Simulation summary

Task: estimate the DFT (r2SCAN) result for CIn2Ni6(111) (Fm-3m, no. 225) (4.3 Å slab).
Answer: vacuum work function 4.91 eV

Q: What does hybrid DFT (HSE06) give for CrMo8W2(100) (C2/m, no. 12) (15.3 Å slab)?
A: The vacuum work function is 4.23 eV.

Task: estimate the DFT (r2SCAN) result for AuCo8(001) (I4/mmm, no. 139) (3.5 Å slab).
Answer: vacuum work function 4.55 eV

Q: What does vdW-DF3-opt2 give for a thin film exposing the (010) face of Hf2S3 (thickness t ≈ 11 Å)?
A: The vacuum work function is 4.25 eV.

Q: What does hybrid DFT (HSE06) give for Fe3TaV2(110) (P4/mmm, no. 123) (9.9 Å slab)?
A: The vacuum work function is 4.74 eV.

Task: estimate the vdW-DF-C09 result for an arsenic dopant on a selenium site (As_Se) (site 3 of 10) in a sheet of Hf2PtSe10Sn2 (with 5% arsenic).
Answer: vacuum work function 5.77 eV

Q: What does DFT (r2SCAN) give for Fe4Ni(10-11) (R-3m, no. 166) (8.4 Å slab)?
A: The vacuum work function is 4.29 eV.

Q: What does DFT (r2SCAN) give for AlTa5W4(110) (P4/mmm, no. 123) (6.9 Å slab)?
A: The vacuum work function is 4.91 eV.

Task: estimate the hybrid DFT (HSE06) result for AuCoHf2(010) (P2_1/m, no. 11) (4.2 Å slab).
Answer: vacuum work function 4.16 eV

Task: estimate the DFT (r2SCAN) result for NbNiTi(010) (Ima2, no. 46) (9.1 Å slab).
Answer: vacuum work function 3.50 eV

Task: estimate the hybrid DFT (HSE06) result for FeHf4(100) (I4/m, no. 87) (11.5 Å slab).
Answer: vacuum work function 3.64 eV

Q: What does v2-sregTM give for Ba4Mg3(101) (I4/mmm, no. 139) (12.5 Å slab)?
A: The vacuum work function is 2.57 eV.

Q: What does DFT (PBEsol) give for Co2Ge2Zr(100) (I4/mmm, no. 139) (5.7 Å slab)?
A: The vacuum work function is 4.52 eV.

Q: What does v2-sregTM give for HgPd(001) (P2_13, no. 198) (10.4 Å slab)?
A: The vacuum work function is 4.62 eV.

Task: estimate the DFT (r2SCAN) result for AgAl5Co2Cu2(010) (Cm, no. 8) (8.0 Å slab).
Answer: vacuum work function 4.66 eV

Q: What does hybrid DFT (HSE06) give for Cu3Ni(11-20) (P-6m2, no. 187) (5.0 Å slab) (remark: doubtful)?
A: The vacuum work function is 4.27 eV.

Q: What does DFT (PBEsol) give for a thin film exposing the (100) face of HfSiW (thickness t ≈ 10 Å)?
A: The vacuum work function is 3.49 eV.

Task: estimate the hybrid DFT (HSE06) result for Mo5Nb2Ta(100) (I4/mmm, no. 139) (11.2 Å slab).
Answer: vacuum work function 4.54 eV

Task: estimate the DFT-LDA result for the (11-20) surface of Ti2InN (P63/mmc) (4.6 Å film).
Answer: vacuum work function 3.69 eV

Task: estimate the DFT (PBEsol) result for ErMn2Si2(100) (I4/mmm, no. 139) (7.7 Å slab).
Answer: vacuum work function 4.08 eV

Task: estimate the r2SCAN+SOC result for MoNNb(110) (P4/nmm, no. 129) (8.7 Å slab).
Answer: vacuum work function 3.84 eV

Q: What does TASK give for As3Ba(110) (P2_1/c, no. 14) (9.9 Å slab)?
A: The vacuum work function is 3.11 eV.

Q: What does HSE12s give for a thin film exposing the (010) face of AgPtY (~14 Å thick, indexed on the ordered crystal's axes)?
A: The vacuum work function is 2.62 eV.

Task: estimate the hybrid DFT (HSE06) result for CaF2-type Al2Pt(311) (10.7 Å slab).
Answer: vacuum work function 4.31 eV

Q: What does hybrid DFT (HSE06) give for a thin film exposing the (100) face of PdSc2Si2 (slab thickness of about 13 Å, indexed in the ordered cell, Sc atoms nearest the surface replaced with Zr)?
A: The vacuum work function is 3.72 eV.

Task: estimate the DFT (r2SCAN) result for AlAu3Mn2(110) (P4mm, no. 99) (7.1 Å slab).
Answer: vacuum work function 4.54 eV

Q: What does DFT-LDA give for HfMgPtZn(110) (F-43m, no. 216) (6.8 Å slab)?
A: The vacuum work function is 3.85 eV.

Task: estimate the GAM result for Heusler DyInPd2(110) (4.7 Å slab).
Answer: vacuum work function 3.22 eV

Task: estimate the r2SCAN+SOC result for InPd2Ti(11-20) (P6_3/mmc, no. 194) (8.7 Å slab).
Answer: vacuum work function 4.17 eV

Q: What does hybrid DFT (HSE06) give for a (11-20) film of LaScSe2 (about 12 Å thick (on the ordered crystal's own axes), with Y for the outermost La)?
A: The vacuum work function is 2.84 eV.

Task: estimate the DFT (r2SCAN) result for Ni2PtTi2(100) (P4/mbm, no. 127) (13.4 Å slab).
Answer: vacuum work function 3.96 eV

Task: estimate the MS0 result for BaCa(100) (P4/nmm, no. 129) (14.0 Å slab).
Answer: vacuum work function 2.46 eV